DFT results

We ran r²SCAN+rVV10 on Al-substituted Pbca Hf$_{0.5}$Zr$_{0.5}$O$_{2}$ (antipolar orthorhombic), Al/(all cations) = 6.25%, compensating O vacancy site fraction = 1.56% (ε$_{xx}$ = ε$_{yy}$ = +1% referred to the polar phase's (001) plane, this phase's own lowest-energy orientation, one SQS realization, Hf$_{15}$Zr$_{15}$Al$_{2}$O$_{63}$) and found that its volume per cation site is 33.26 Å^3 and its σ$_{in}$-plane, mean (+ tensile, − compressive) is 3.7 GPa.

When wurtzite-structure AlN containing 8.33 at.% zinc and 8.33 at.% titanium relative to total cations ((0001)-oriented film at +3% biaxial strain, single Al$_{40}$Zn$_{4}$Ti$_{4}$N$_{48}$ special quasirandom structure, lowest unconstrained polarization-switching path found for 48 formula units) is calculated with r²SCAN+rVV10, the average volume per cation in the transition-state structure is 22.15 Å^3, the lattice parameter ratio c/a of the transition-state structure is 1.516 and the calculated energy gap (at the transition state) is 1.91 eV.